DFT results

Formula & Symmetry & Method & Magnetization [T] & Fermi-level spin polarization [%] \\
\hline
Hf3CoIrCuAl3 & P-6 & r2SCAN & 0.038 & 14 \\